Simulation summary

| Crystal | Symmetry | Theory | Result |
|---|---|---|---|
| Y₃HfBi₅ | P6₃/mcm | r²SCAN+rVV10 | ε_2 at 3 eV excluding the intraband (Drude) term 16; ε_2 at 5 eV excluding the intraband (Drude) term 9.4 |
| Au₁₀Zn₂Bi | Fmmm | r2SCAN | ε_2 at 3 eV excluding the intraband (Drude) term 13; ε_2 at 5 eV excluding the intraband (Drude) term 4.8 |
| Sr₂Ca₅Sn₃N₂ | Cmmm | r2SCAN | ε_2 at 3 eV excluding the intraband (Drude) term 11; ε_2 at 5 eV excluding the intraband (Drude) term 5.6 |
| Y₂Ga₃Si₂ | C2/m | r2SCAN | ε_2 at 3 eV excluding the intraband (Drude) term 19; ε_2 at 5 eV excluding the intraband (Drude) term 8.0 |
| Li2Ti2Ir2GaSi | P-4m2 | r2SCAN | ε_2 at 3 eV excluding the intraband (Drude) term 15; ε_2 at 5 eV excluding the intraband (Drude) term 19 |
| MgFe2P2 | I4/mmm | r2SCAN | ε_2 at 3 eV excluding the intraband (Drude) term 9.4; ε_2 at 5 eV excluding the intraband (Drude) term 12 |
| Nb₂Fe₃Ir | P6₃/mmc | r2SCAN | ε_2 at 3 eV excluding the intraband (Drude) term 21; ε_2 at 5 eV excluding the intraband (Drude) term 10 |
| SrPt₂AlSi | P4/nmm | r2SCAN | ε_2 at 0.5 eV excluding the intraband (Drude) term 82; ε_2 at 0.75 eV excluding the intraband (Drude) term 64; ε_2 at 1 eV excluding the intraband (Drude) term 36; ε_2 at 1.25 eV excluding the intraband (Drude) term 19; ε_2 at 1.5 eV excluding the intraband (Drude) term 13; ε_2 at 2 eV excluding the intraband (Drude) term 7.9 |
| Ag₅GeTe₆ | C2/m | r²SCAN+rVV10 | ε_2 at 0.5 eV excluding the intraband (Drude) term 142; ε_2 at 0.75 eV excluding the intraband (Drude) term 58; ε_2 at 1 eV excluding the intraband (Drude) term 26; ε_2 at 1.25 eV excluding the intraband (Drude) term 13; ε_2 at 1.5 eV excluding the intraband (Drude) term 8.5; ε_2 at 2 eV excluding the intraband (Drude) term 8.1 |
| ZrMoC₂ | R3̄m | r2SCAN | ε_2 at 3 eV excluding the intraband (Drude) term 12; ε_2 at 5 eV excluding the intraband (Drude) term 13 |
| TmNiAl2 | Cmcm | r2SCAN | ε_2 at 3 eV excluding the intraband (Drude) term 12; ε_2 at 5 eV excluding the intraband (Drude) term 8.9 |
| Pr₂Ni₇P₄ | Pmn2₁ | r2SCAN | ε_2 at 0.5 eV excluding the intraband (Drude) term 86; ε_2 at 0.75 eV excluding the intraband (Drude) term 44; ε_2 at 1 eV excluding the intraband (Drude) term 32; ε_2 at 1.25 eV excluding the intraband (Drude) term 24; ε_2 at 1.5 eV excluding the intraband (Drude) term 21; ε_2 at 2 eV excluding the intraband (Drude) term 16 |